Ga2Ni2Sr [#139]; r²SCAN; mean Bader basin volume (Sr): 18.4 Å³; mean Bader basin volume (Ni): 16.5 Å³; mean Bader basin volume (Ga): 19.7 Å³
HfMnF6 [#225]; r2SCAN+U; mean Bader basin volume (Mn): 10.0 Å³; mean Bader basin volume (Hf): 9.8 Å³; mean Bader basin volume (F): 16.9 Å³
Co3HfSc2 [#164]; r²SCAN; states at Fermi level with spin-orbit coupling: 0.36 per eV per atom; cohesive energy with spin-orbit coupling: 5.02 eV/atom
FeCrAs [#216]; r²SCAN; electrons per atom (filled shells, Cr 3d): 5.0; band centre from the Fermi level (filled shells, Cr 3d): -2.47 eV; electrons per atom (filled shells, Fe 3d): 6.8; band centre from the Fermi level (filled shells, Fe 3d): -3.09 eV; electrons per atom (filled shells, As 4s): 1.6; band centre from the Fermi level (filled shells, As 4s): -12.10 eV